Simulation summary

[r2SCAN] Ga2Se2Te (I4_1md, tetragonal), under biaxial strain of +1% in the (100) plane, other dimensions fixed: hole effective mass (harmonic mean over directions) = 0.519 m0, strain energy = 0.932 meV/atom, mean in-plane normal stress in the tension-positive convention = 0.620 GPa